First-principles data

Calculations on an O atom (bonded to 1 H at 1.00 Å and 2 Si at 1.75 to 1.78 Å; bonded to the added H; 0.9 Å into the amorphous SiO2 from the interface at the Si face (0001) of 4H-SiC) at a regular C-C bond with added H (charge +1; 0.2 Å into the 4H-SiC from the interface at the Si face (0001) of 4H-SiC) in a stack of SiO2 on the polar faces of 4H-SiC (model 4) with r²SCAN ΔSCF on HSE06 geometries (remark: atoms' shifts narrowly missed their lab check; one small model of the interface; the passivant doesn't stay bonded at the defect) yield a change in the same atom's O 1s binding energy on introducing the defect of 3.15 eV.